We ran r2SCAN+rVV10 on AuLaBaS3 (space group Cmcm) and found that its quadrupole coupling size (La) is 19.7 MHz and its highest NQR line (La) is 4.23 MHz.
We ran DFT (r2SCAN) on GaPt9La2 (space group Cmmm) and found that its calculated band gap is 0.00 eV.
When the Mössbauer hyperfine parameters of 119Sn in Sn4CoMg (space group I4/mcm) is calculated with DFT (r2SCAN), the isomer shift against CaSnO3 or SnO2 (Sn) is 2.35 mm/s, the quadrupole splitting (Sn) is 0.61 mm/s, the field gradient Vzz (Sn) is -7.15 ×10²¹ V/m² and the field gradient's asymmetry (Sn) is 0.48.
When PaCr2CdO8 (space group I-4m2) is calculated with r2SCAN+U, the mean Bader basin volume (Cd) is 13.3 Å³, the mean Bader basin volume (Cr) is 8.0 Å³, the mean Bader basin volume (Pa) is 14.9 Å³ and the mean Bader basin volume (O) is 14.2 Å³.
When FeUGeN (space group P4/nmm) is calculated with DFT (r2SCAN), the volume is 15.7 Å³/atom.
When AmKPO4 (space group Pnma) is calculated with DFT (r2SCAN), the sizes of spin moments (with spin-orbit coupling, Am) is 6.19 μB.
We ran DFT (r2SCAN) on MgGaSn2 (space group P4/mmm) and found that its nearest neighbours (Ga–Sn) is 3.16 Å and its nearest neighbours (Mg–Sn) is 3.16 Å.
When BaCu2P2O8 (space group P-1) is calculated with r2SCAN+U, the energy above hull is 8 meV/atom and the density is 4.15 g/cm³.
When C10H8N4O6V (space group P2_1) is calculated with r2SCAN+rVV10, the electron mass (at 3° from a) is 7.0 m_e, the electron mass (along b) is 18 m_e and the electron mass (at 3° from the normal to the ab plane) is 43 m_e.
When CoFe7 (space group Immm) is calculated with DFT (r2SCAN), the field gradient Vzz (Co) is 0.99 ×10²¹ V/m², the field gradient's asymmetry (Co) is 0.64, the quadrupole coupling size (Co) is 10.1 MHz and the highest NQR line (Co) is 2.06 MHz.
We ran DFT (r2SCAN) on AlAg2Y (space group Fm-3m) and found that its volume is 19.6 Å³/atom.
We ran DFT (r2SCAN) on Ni9Zr2Ge (space group P4/mmm) and found that its interband ε2 (3 eV) is 20 and its interband ε2 (5 eV) is 7.4.